Computed values

[DFT-r2SCAN] InNi2Pd [I-4m2]: near-Fermi-level density of states (DOS, window half-width ≈ 0.2 eV) = 1.216 states/eV per atom, mean Fermi velocity ⟨vF⟩ = 2.203 10⁵ m/s
[DFT-r2SCAN] CdSr2GeN [P21/m], -3% (001) biaxial strain, out-of-plane dimension fixed: near-Fermi-level density of states (DOS, window half-width ≈ 0.2 eV) = 0.411 states/eV per atom, mean biaxial stress (tension positive) = -4.235 GPa
[DFT-PBEsol] Ta3Ru2 [R-3m]: near-Fermi-level density of states (DOS, window half-width ≈ 0.2 eV) = 0.991 states/eV per atom
[DFT-PBEsol] Mn2GdSi2 [I4/mmm]: near-Fermi-level density of states (DOS, window half-width ≈ 0.2 eV) = 0.544 states/eV per atom, spin polarization around the Fermi energy = -5.78 %, highest spin magnetic moment among all atomic sites = 6.766 Bohr magnetons